DFT results

* CuCr4AlSe8 (F-43m), +2% uniaxial strain along [110], other dimensions held: DFT-HSE06 calculated band-gap energy 0.94 eV
* calcite-type indium(III) borate, +2% axial strain along [1-100] at fixed cross-section: DFT-r2SCAN effective mass of electrons 0.43 m₀
* RuCo6 (C2/m), +1% biaxial strain in the (100) plane, other dimensions held: DFT-PBEsol (remark: doubtful) strain energy 3.134 meV/atom
* SrMnSb2 (P4/nmm, no. 129), (001) plane strained biaxially by +0.75%: DFT-r2SCAN strain perpendicular to the (001) plane -0.543 %
* niobium(IV) oxide (Fm-3m, no. 225): LDA (VWN) density of states within about 0.2 eV of the Fermi energy 1.200 states/eV per atom, average band velocity magnitude at EF 1.876 10⁵ m/s
* CoPd4In3 (P2/m, no. 10), under biaxial strain of +1.6% in the (001) plane, other dimensions fixed: HSE12 calculated band-gap energy 0.00 eV
* RuCo2NiSi2 (P3m1, no. 156): DFT (LDA) ΔEf -0.47 eV per atom
* YNi2TaO6 (R3, no. 146): DFT-HSE06 calculated smallest valence-to-conduction band gap at the same k-point 4.820 eV, Hill shear modulus 74.12 GPa, Young's modulus (Voigt–Reuss–Hill average) 193.9 GPa, elastic stiffness c11 279.5 GPa, elastic stiffness c12 138.1 GPa, elastic stiffness c13 113.4 GPa